1. Br$_{6}$PdSr in R-3m, No. 166: PET-MAD-S 1.6 (machine-learned potential) (remark: without LO-TO splitting) highest zone-center phonon 234 cm-1
2. Lu$_{4}$N$_{4}$PdPt in Cmmm, No. 65: PET-OMat-S (machine-learned potential) (remark: without LO-TO splitting) highest zone-center phonon 636 cm-1
3. InSSc$_{2}$ in R3m, No. 160: MACE-MPA-0 (machine-learned potential) (remark: without LO-TO splitting) highest zone-center phonon 314 cm-1
4. AlCd$_{2}$CuTe$_{4}$ in I-42m, No. 121: PBEsol (remark: without LO-TO splitting) highest zone-center phonon 295 cm-1
5. Ag$_{3}$Hf in P4/nmm, No. 129: PET-MAD-S 1.6 (machine-learned potential) (remark: without LO-TO splitting) highest zone-center phonon 165 cm-1
6. AsC$_{2}$InV$_{4}$ in P-6m2, No. 187: PBEsol (remark: without LO-TO splitting) highest zone-center phonon 680 cm-1
7. Ge3ZrO8 in P-42m: r2SCAN (remark: without LO-TO splitting) highest zone-center phonon 849 cm-1
8. IrSe$_{3}$Y$_{4}$ in Cmmm, No. 65: SevenNet-0 (machine-learned potential) (remark: without LO-TO splitting) highest zone-center phonon 186 cm-1
9. CuIrNb$_{2}$Ti$_{2}$ in P4/mmm, No. 123: HSE06 (remark: without LO-TO splitting) highest zone-center phonon 336 cm-1
10. C18H10Br2N2O4 in P21/c: rVV10 (remark: doubtful: the cell's symmetry or starting geometry may have kept it from a lower structure; without LO-TO splitting) highest zone-center phonon 3135 cm-1
11. C$_{3}$H$_{5}$N$_{3}$O$_{8}$ in Cmc2$_{1}$, No. 36, at 2 GPa: rVV10 (remark: without LO-TO splitting) highest zone-center phonon 3117 cm-1
12. Al$_{4}$Nb$_{2}$Nd in I4/mmm, No. 139: PET-OMat-S (machine-learned potential) (remark: without LO-TO splitting) highest zone-center phonon 334 cm-1